Calculated properties

BeHCl (Cmc21) was studied in r2SCAN+rVV10, where its bulk modulus equals 21 GPa.
chromium vanadate-III was studied in Boltzmann equation in the hybrid HSE06, where its share of the lattice thermal conductivity that is tunnelling between modes in HSE06 at 300 K equals 0.85 % and its mean width of the phonons, as a share of their frequency, in HSE06 at 300 K equals 0.7 %.
Within r2SCAN+U, with HSE06's ε∞, sodium ozonide (Imm2) is found to have a largest coupling of a longitudinal thickness vibration of 14.9 %, a largest longitudinal piezoelectric voltage coefficient of 464.0 mV m/N, a largest harvesting figure e31,f²/ε of 6.6 GPa and a largest coupling of a shear thickness vibration of 21.0 %.
Within Boltzmann transport at a constant relaxation time (r2SCAN's bands fitted to HSE06's, with spin-orbit coupling), ordered Hg₀.₂Cd₀.₈S (I4̄) (temperature: 600, bands: hse06, doping: 21) is found to have a peak power factor with holes at 600 K for 10 fs of 42.6 μW/(cm K²), a peak power factor with holes at 600 K for 10 fs along the best axis of 43.0 μW/(cm K²) and a ratio of the best axis's peak power factor with holes at 600 K to the worst axis's at that doping of 1.0.